Simulation summary

- Sr2GaSbO6 (I4/m), Sb vacancy, in the growth that favours it most: r²SCAN with HSE06 band edges formation energy E_f of the defect with charge +3 for a Fermi level at the top of the valence band 2.35 eV, formation energy E_f of the defect with charge +2 for a Fermi level at the top of the valence band 3.67 eV, formation energy E_f of the defect with charge 0 for a Fermi level at the top of the valence band 6.77 eV, formation energy E_f of the defect with charge -1 for a Fermi level at the top of the valence band 8.56 eV, formation energy E_f of the defect with charge -4 for a Fermi level at the top of the valence band 14.93 eV, formation energy E_f of the defect with charge -5 for a Fermi level at the top of the valence band 17.28 eV